DFT results

Calculations on the reaction Ti(CH3)Cl3* + Si* → Ti(CH3)Cl2* + SiCl* on Si-terminated C54-TiSi2(111) precovered with 8.8 Si per nm² (surface cell area 1.36 nm²) with harmonic transition-state theory on rev-vdW-DF2 (remark: this method missed its lab check on clean surfaces' barriers; the barrier may be too low, as DFT didn't follow the whole path; DFT didn't follow the whole path; may be too fast, as any rise to the separated fragments isn't counted) yield a lg(k_f/s⁻¹) at 200 °C, site-normalised, unit coverages of 9.2, a lg(k_f/s⁻¹) at 300 °C, site-normalised, unit coverages of 9.8 and a lg(k_f/s⁻¹) at 400 °C, site-normalised, unit coverages of 10.2.
With rev-vdW-DF2, we obtain for solid Cd2(C7H14NS2)4 (C7H14NS2 has SMILES CC(C)N(C(=S)[S-])C(C)C) (molecular crystal, SG P21/c, 2 f.u./primitive cell) a ρ_calc of 1.552 g/cm3, a unique-axis lattice constant of 11.078 Å and a wavenumber of the softest optical mode at Γ of 20 cm-1.